With HSE06, we obtain for Ar migration by the interstitial mechanism in SiGe in F-43m (ordered zinc-blende, charge 0) a 3D migration energy barrier Em of 1.44 eV. With r²SCAN+rVV10, we obtain for NbS2I2 in C2/m, No. 12 a theoretical energy band gap of 1.51 eV. With r²SCAN, we obtain for the (100) surface of HfNb5C4 in C2/m (ending in Nb2C over HfNbC2) a Nb surface-atom displacement along the outward normal, referenced to the slab center of -0.10 Å and a C surface-atom displacement along the outward normal, referenced to the slab center of 0.07 Å. With HSE06, we obtain for Sm on the Sn site in tetragonal Ba13Sn8Si6As22 in I-42m, No. 121 (remark: 4f levels left out) a charge-state transition level (+1/0) referenced to the VBM of 0.90 eV, a charge-state transition level (+1/0) under the CBM of 0.28 eV, a charge-state transition level (0/−1) referenced to the VBM of 1.01 eV and a charge-state transition level (0/−1) under the CBM of 0.17 eV.